{"formula": "zirconium nitride (Zr₄N)", "sg": "Pm-3m", "case": "N-site O, 1 in 8", "xc": "HSE06", "substitutional energy [eV]": -2.04}
{"formula": "In₄PAs₂Sb", "sg": "I-42m", "xc": "HSE06", "calculated bandgap energy [eV]": 0.47}
{"formula": "Cs₂IrClBr₅(100)", "sg": "I4mm", "case": "11.0 Å film", "xc": "LDA", "magnetization M [Bohr magnetons per atom]": 0.11}
{"formula": "intermetallic RuCuZn₂", "case": "(110) thin film, about 8 Å thick, with Ag for the outermost Cu", "xc": "PBEsol", "electron work function [eV]": 4.72}
{"formula": "GdAgCu4", "sg": "F-43m", "case": "Au substituting for Cu, 1 in 16", "xc": "HSE06", "substitutional energy [eV]": -0.62}
{"formula": "Rb2Zn3O4", "sg": "C2/c", "case": "neutral Zn vacancy (site 2 of 2), 36-atom cell, from the pure elements", "xc": "r²SCAN+D3(BJ)", "E_form [eV]": 5.38}
{"formula": "intermetallic LiTiAlGa", "sg": "Pmm2", "xc": "HISS", "calculated bandgap energy [eV]": 0.00}
{"formula": "W₂SnS₄Se₂", "case": "2D slab", "xc": "LDA", "remark": "doubtful", "EA [eV]": 5.42}